* bcc platinum: GGA-PBEsol density of states within about 0.2 eV of the Fermi energy 0.968 states/eV per atom, energy relative to the face-centred cubic (fcc) structure 121.4 meV per atom
* Y2PTe2S [P-3m1, no. 164], at 4 GPa: r²SCAN cell volume per atom 23.4 Å³ per atom